DFT results

## CaZn3Al [I4mm], Ni substituting for Zn (4-fold site), 1 in 15
PBEsol results
ΔE_sub: -0.09 eV

## stannite Ag2CdGeSe4, Hg_Ag, 1 in 8
r²SCAN results
ΔE_sub: 0.64 eV

## Pt2Si [I4/mmm, no. 139], Ca_Pt, 1 in 16
PET-OMat-S (machine-learned potential) results
remark: doubtful
ΔE_sub: 1.64 eV

## InGa3As2Sb2 [C2], Al substituting for In, 1 in 4
HSE06 results
ΔE_sub: -0.32 eV

## β-MoSi2 [P6222, no. 180], Cu_Mo, 1 in 9
HSE06 results
ΔE_sub: 3.97 eV

## Cd4Zn3S7 [Imm2, no. 44], As_S (site 4 of 7), 1 in 14
HSE06 results
ΔE_sub: 2.66 eV

## In5Ga2P4As3 [Cm], S substituting for P (site 3 of 4), 1 in 12
PBEsol+D3(BJ) results
remark: doubtful: it includes the strain energy of another functional's geometry
ΔE_sub: -0.22 eV

## Mn2FeAl3 [P4/mmm, no. 123], Pb_Al (13-fold site), 1 in 12
SevenNet-l3i5 (machine-learned potential) results
ΔE_sub: 2.52 eV

## ZrTiSe4 [P2/m], Li substituting for Ti, 1 in 4
r²SCAN results
remark: doubtful: it includes the strain energy of another functional's geometry
ΔE_sub: 3.62 eV

## Rb2AcLaS4 [P2/m], P substituting for S (next to 2 Ac, 1 La and 3 Rb), 1 in 16
PBEsol results
ΔE_sub: 3.44 eV

## Hf2InN [P63/mmc], Nb substituting for Hf, 1 in 16
r²SCAN results
remark: doubtful
ΔE_sub: 0.83 eV

## Mg2AgInTe4 [I-42m, no. 121], Cd_In, 1 in 5
MACE-MPA-0 (machine-learned potential) results
ΔE_sub: 0.07 eV

## Ca2BiAsO6 [Cmc21, no. 36], Sb_Bi, 1 in 4
HSE06 results
ΔE_sub: -0.28 eV

## CaGe2O5 [Pbam, no. 55], K_Ca, 1 in 4
MACE-MPA-0 (machine-learned potential) results
ΔE_sub: 4.99 eV

## D022 NbPd3 [I4/mmm, no. 139], Sr_Nb, 1 in 9
optB88-vdW results
remark: doubtful: it includes the strain energy of another functional's geometry
ΔE_sub: 0.38 eV

## FeAlGe [P42/mmc], Cu substituting for Fe, 1 in 8
r²SCAN+rVV10 results
ΔE_sub: 0.24 eV

## Cd7STe6 [R3m, no. 160], Al_Cd (site 5 of 7), 1 in 21
PBEsol+D3(BJ) results
remark: doubtful: it includes the strain energy of another functional's geometry
ΔE_sub: 0.27 eV

## Rb2MgMnF6 [Fm-3m], Au substituting for Mg, 1 in 4
PBEsol results
ΔE_sub: 7.97 eV

## chalcopyrite AgInS2, As_In, 1 in 10
PET-OMat-S (machine-learned potential) results
ΔE_sub: 2.02 eV

## Ni3Al2 [Fdd2, no. 43], Pd_Ni (site 1 of 2), 1 in 18
LDA results
remark: doubtful: it includes the strain energy of another functional's geometry
ΔE_sub: -0.21 eV

## stannite Cu2HgSiTe4, Sb_Te, 1 in 16
LDA results
remark: doubtful: it includes the strain energy of another functional's geometry
ΔE_sub: 0.65 eV

## Cu3Si [C2/m, no. 12], In_Si, 1 in 8
PET-MAD-S 1.6 (machine-learned potential) results
ΔE_sub: 0.41 eV

## Ga5N4As [R3m, no. 160], P_N (site 2 of 4), 1 in 16
PBEsol results
ΔE_sub: 1.37 eV

## NbMo3S3Se5 [Cm, no. 8], Te_Se (site 3 of 5), 1 in 10
mBEEF results
remark: doubtful: it includes the strain energy of another functional's geometry
ΔE_sub: 0.51 eV